Calculated properties

Compound & Case & Functional & Remark & Lower limit of the base-10 logarithm of the rate of uptake on TiN(100) relative to that on Si$_3$N$_4$ at 150 °C & Upper limit of the common logarithm of the ratio of the uptake rate on the (100) surface of TiN to that on Si$_3$N$_4$ at 150 °C \\
\hline
bare TiN(100) compared with a-Si$_3$N$_4$ terminated by 4.3 NH$_2$ and 4.3 NH groups per nm² & initial uptake of (1-ethyl-1,4-cyclohexadiene)(ethylbenzene)ruthenium after the inhibitor ethanol (100 Pa; a full layer wherever it stays), gas-phase precursor at a pressure of 10 Pa & transition-state theory on r2SCAN+rVV10 (no better than guessing on published processes) & this method missed its lab check on sticking probabilities; first steps on ideal surfaces, not a film's selectivity; one patch of a glass that a learned potential made; the limits are for a further step that takes 1 s or no time; the slab has a lower form; this approach missed its lab check on selectivity; uptake on Si3N4 is rough; uptake on TiN(100) may be too low & -52.8 & -50.5 \\